Simulation summary

trigonal ordered ZnS₀.₅Se₀.₅ in P3m1, trigonal, -1.5% uniaxial strain along [11-20] | Stillinger-Weber (force field) | energy relative to the unstrained cell: 1.280 meV/atom | uniaxial stress, positive in tension: -1.286 GPa
tetragonal ordered Si₀.₂₅Ge₀.₇₅ in P-4m2, tetragonal, +1.2% biaxial strain in the (001) plane | Tersoff (force field) | energy relative to the unstrained cell: 2.972 meV/atom | mean in-plane stress, positive in tension: 1.783 GPa
tetragonal rubidium potassium mercury oxide (RbKHgO₂) in I4mm, tetragonal, +1.2% uniaxial strain along [001] | PET-OMAD-S+D3(BJ) (machine-learned potential) | energy relative to the unstrained cell: 0.649 meV/atom | uniaxial stress, positive in tension: 0.790 GPa
tetragonal tin lead oxide (SnPbO₂) in P4mm, tetragonal, -4.5% biaxial strain in the (001) plane | LDA | energy relative to the unstrained cell: 39.25 meV/atom | mean in-plane stress, positive in tension: -8.160 GPa
rhombohedral vanadium aluminum oxide (VAlO₃) in R32, rhombohedral, +1% uniaxial strain along [11-20] | MACE-MPA-0 (machine-learned potential) | energy relative to the unstrained cell: 0.668 meV/atom | uniaxial stress, positive in tension: 2.240 GPa
In2GaAlO6 in P-6m2, -1.5% biaxial strain in the (11-20) plane | PBE | energy relative to the unstrained cell: 4.483 meV/atom | mean in-plane stress, positive in tension: -4.014 GPa
rhombohedral ordered Li₀.₅Na₀.₅Cl₀.₅Br₀.₅ in R3m, rhombohedral, +3% biaxial strain in the (0001) plane | PBE | energy relative to the unstrained cell: 5.577 meV/atom | mean in-plane stress, positive in tension: 1.287 GPa
orthorhombic niobium pentoxide in Pmm2, orthorhombic, +1.6% biaxial strain in the (010) plane | PET-OMat-S (machine-learned potential) | energy relative to the unstrained cell: 8.821 meV/atom | mean in-plane stress, positive in tension: 6.441 GPa
orthorhombic ordered Ta₀.₅Nb₀.₅P in Imm2, orthorhombic, +0.8% biaxial strain in the (001) plane | PBE | energy relative to the unstrained cell: 2.424 meV/atom | mean in-plane stress, positive in tension: 3.051 GPa
tetragonal ordered Ge₀.₅Si₀.₅S₂ in I-4, tetragonal, +1.2% uniaxial strain along [110] | WC | energy relative to the unstrained cell: 0.181 meV/atom | uniaxial stress, positive in tension: 0.208 GPa
tetragonal ordered PbSe₀.₅Te₀.₅ in P4mm, tetragonal, +1% uniaxial strain along [001] | r2SCAN | energy relative to the unstrained cell: 0.591 meV/atom | uniaxial stress, positive in tension: 0.603 GPa
tetragonal barium titanate, -1.5% biaxial strain in the (100) plane | PBE | energy relative to the unstrained cell: 4.180 meV/atom | mean in-plane stress, positive in tension: -3.503 GPa